First-principles data

We ran r2SCAN meta-GGA on the recoil ejection of Br from the surface of initially bare monoclinic HfO2(-111), then modified (O replaced by 2 Br: 0.8 per nm²) (Br knocked outward at 0° to the surface normal, starting 0.20 Å below the highest atom, 2 Br-Hf bonds to the substrate, 1.31 nm² supercell at 0 K) and found that its mean length of its Br-Hf bonds to the surface (before the kick) is 2.78 Å, its net Bader charge of the kicked bromine atom prior to recoil is -0.66 e and its mean Bader charge on the bonded Hf neighbors before the kick is 2.58 e.